DFT results

Compound, Symmetry, System, Method, Remark, Result
MnPdNi3, C2, -, PBEsol, -, density of states within about 0.4 eV of the Fermi level 1.247 states/eV per atom; spin polarisation near the Fermi level -31.50 %; largest spin moment on one atom 3.396 μB
RuNi4Al5, P4/m, "neutral Al vacancy (8-fold site), 30-atom cell", HSEsol, -, density of states within about 0.4 eV of the Fermi level 0.338 states/eV per atom
Pt8ZrSn7, C2/m, closely spaced dopants, PBEsol, -, density of states within about 0.4 eV of the Fermi level 0.369 states/eV per atom
Rh2PtAl, I-4m2, -, HISS, -, density of states within about 0.4 eV of the Fermi level 0.647 states/eV per atom
Cu7P, Fm-3m, "neutral H in an interstitial position, cell size N_atoms = 32", LDA, -, density of states within about 0.4 eV of the Fermi level 0.278 states/eV per atom
Ni4CuIn, F-43m, "neutral O interstitial, 24-atom cell", r2SCAN, not the ground state; doubtful, density of states within about 0.4 eV of the Fermi level 0.880 states/eV per atom
SrAu3Ga2, P6/mmm, -, PBEsol+D3(BJ), doubtful, density of states within about 0.4 eV of the Fermi level 0.436 states/eV per atom
ZrRuGe, Pnma, -, MS-PBEl, "doubtful: the average over energy may be far from the value at the Fermi level itself, and can even change the other way", density of states within about 0.4 eV of the Fermi level 0.450 states/eV per atom